Computed values

[r2SCAN+rVV10] Cs₂K₂OCl₂ (I4/mmm): E(VB) − E(VB−1) = 0.00 eV
[r2SCAN] Mg₄B₆O₁₂S (I4̄3m): E(VB) − E(VB−1) = 0.00 eV
[r2SCAN] dysprosium oxysulfate (C2/c): E(VB) − E(VB−1) = 0.00 eV
[r2SCAN+rVV10] SrGa₂Se₂S₂ (Cccm): E(VB) − E(VB−1) = 0.09 eV
[r2SCAN+rVV10] Ba₂ZrSe₄ (P2₁/m): E(VB) − E(VB−1) = 0.04 eV
[r2SCAN] ZnHfN₂ (I4̄2d): E(VB) − E(VB−1) = 0.16 eV
[r2SCAN+rVV10] C₁₄H₈S₂ (P2₁/c): E(VB) − E(VB−1) = 0.00 eV
[r2SCAN] LaAl₃(BO₃)₄ (R32): E(VB) − E(VB−1) = 0.25 eV
[r2SCAN] TlGeSbO₆ (P3̄1c): E(VB) − E(VB−1) = 0.00 eV
[r2SCAN] Na₂LiCuO₂ (P4₂/mnm): E(VB) − E(VB−1) = 0.00 eV
[r2SCAN+rVV10] C₁₂H₁₁NO₂ (P1̄): E(VB) − E(VB−1) = 0.19 eV
[r2SCAN+rVV10] Mg₂CdTe₃ (Cc): E(VB) − E(VB−1) = 0.00 eV
[r2SCAN+rVV10] Ba₆RhP₂I₃ (C2/m): E(VB) − E(VB−1) = 0.01 eV
[r2SCAN+rVV10] RbNa₂VS₄ (I4̄2m): E(VB) − E(VB−1) = 0.00 eV
[r2SCAN] CsHSeO3 (P-1): E(VB) − E(VB−1) = 0.50 eV
[r2SCAN+rVV10] germane (P2₁2₁2₁): E(VB) − E(VB−1) = 0.00 eV